Computed values

| Crystal | Symmetry | Method | Shear modulus [GPa] | Young's modulus [GPa] |
|---|---|---|---|---|
| Y8Al7VO24 | P-1 | r2SCAN meta-GGA | 112 | 286 |
| Ca3(BO3)2 | R-3c | r2SCAN meta-GGA | 39 | 102 |
| monoclinic Ba₅Sb₂O₂ | C2/m, no. 12 | r2SCAN meta-GGA | 16 | 40 |
| cubic In₃RhSc₄ | Im3̄m, no. 229 | r2SCAN meta-GGA | 42 | 110 |
| monoclinic Cu₃BaSi₂ | C2/m, no. 12 | r2SCAN meta-GGA | 39 | 98 |
| orthorhombic ZnGdCsTe₃ | Cmcm, no. 63 | r2SCAN meta-GGA | 12 | 29 |
| orthorhombic Fe₂SmSiC | Cmcm, no. 63 | r2SCAN meta-GGA | 79 | 199 |
| monoclinic Ta₂S₃ | P2₁/m, no. 11 | r2SCAN+rVV10 | 56 | 144 |
| Ti3O3N2 | Cmcm | r2SCAN+rVV10 | 92 | 241 |
| La3Ir2Ga3 | Cmcm | r2SCAN meta-GGA | 17 | 48 |
| triclinic Cr₈Y₇CaTe₈O₄₈ | P1̄, no. 2 | r2SCAN+U | 74 | 192 |
| Sc2TiPt3 | P4/mmm | DFT (PBEsol) | 39 | 109 |
| tetragonal ZnTa₈ | I4/mmm, no. 139 | r2SCAN meta-GGA | 55 | 149 |
| tetragonal MgCa₃Se₄ | P4/mmm, no. 123 | r2SCAN+rVV10 | 38 | 94 |
| monoclinic Sc₂YN₃ | C2/m, no. 12 | r2SCAN meta-GGA | 147 | 352 |
| triclinic Mn₇CoCu₈O₁₆ | P1̄, no. 2 | r2SCAN+U | 45 | 122 |
| triclinic VBiSrO₅ | P1̄, no. 2 | r2SCAN+U | 27 | 66 |
| monoclinic Sn₂Zn₂As₃N | C2, no. 5 | r2SCAN+rVV10 | 40 | 102 |
| trigonal Mo₃I₈ | P3̄m1, no. 164 | r2SCAN+rVV10 | 13 | 32 |
| TiFeBe2 | Fm-3m | r2SCAN meta-GGA | 67 | 171 |
| Eu3PbO | Pm-3m | r2SCAN meta-GGA | 39 | 93 |
| Y2O2(O2) | C2/m | r2SCAN meta-GGA | 48 | 131 |
| Na2Zn3SnAs4 | Cm | r2SCAN meta-GGA | 25 | 63 |
| ZrRh36Sn23 | R3 | r2SCAN meta-GGA | 48 | 132 |